Calculated properties

Compound, Symmetry, Theory, Electronic DOS at the Fermi energy [per eV per atom]
Ag6InGa8, "R-3, No. 148", DFT-r2SCAN, 0.28
Th6Mn23, "Fm-3m, No. 225", DFT-r2SCAN, 0.55
La3Ge3Si2, "Cmcm, No. 63", DFT-r2SCAN, 0.49
Zr6Co5Ni, Immm, DFT-r2SCAN, 0.60
titanium monosulfide, "P-6m2, No. 187", DFT-r2SCAN, 0.15
Sr8PdBi5, I-4, r2SCAN+rVV10, 0.63
W2MnFe3, "P6_3/mmc, No. 194", DFT-r2SCAN, 0.76
TaWMo, "Fmm2, No. 42", DFT-r2SCAN, 0.45
BaIr2GaGe, "I4mm, No. 107", DFT-r2SCAN, 0.35
Y2Ir4Ga3Al, P-4m2, DFT-r2SCAN, 0.40
TiFeSi, P-62m, DFT-r2SCAN, 0.45
Cs2CuAmCl6, "Fm-3m, No. 225", r2SCAN+rVV10, 0.39